{"formula": "SrBaZr2O6", "sg": "Fm-3m", "xc": "rigid-ion Morse (force field)", "remark": "doubtful", "total-energy difference E − E(ordered Amm2) [meV/atom]": 1.758}
{"formula": "MgHg2SnO5", "sg": "P3m1", "xc": "r2SCAN+D3(BJ)", "volume per atom [Å^3/atom]": 14}
{"formula": "O3-nickel(IV) oxide", "case": "(0001)-plane biaxial strain: -1.2%", "xc": "DFT-LDA", "harmonic mean of the directional hole effective masses [m₀]": 3.266, "strain-induced change in total energy [meV/atom]": 4.015, "mean in-plane stress (negative in compression) [GPa]": -5.376}
{"formula": "sodium aurate", "sg": "Cmcm", "xc": "DFT (PBE)", "volume per atom [Å^3/atom]": 16}
{"formula": "AlB2P2As", "sg": "Imm2", "case": "[010] axis strained by -3%, remaining dimensions unchanged", "xc": "PET-OMAD-S (machine-learned potential)", "strain-induced change in total energy [meV/atom]": 9.562, "uniaxial tensile stress (negative in compression) [GPa]": -6.999}
{"formula": "AuCu3-type YIn3", "sg": "Pm-3m", "xc": "DFT (PBEsol)", "Poisson's ratio from the Hill-averaged bulk and shear moduli": 0.291, "longitudinal acoustic velocity (polycrystalline average) [km/s]": 3.725, "transverse sound velocity v_t of the polycrystalline aggregate [km/s]": 2.021, "elastic Debye temperature θ_D [K]": 234.1}
{"formula": "SnSSe", "case": "sheet, +1.2% uniaxial strain along a shortest lattice vector", "xc": "DFT (PBEsol)", "calculated band-gap energy [eV]": 0.8}
{"formula": "MgZnSe2", "sg": "P4/mmm", "case": "shear strain of +6.75% between the [110] and [001] directions", "xc": "DFT (PBE)", "remark": "doubtful", "density of states N(E) averaged over approximately E_F ± 0.2 eV [states/eV per atom]": 0.138}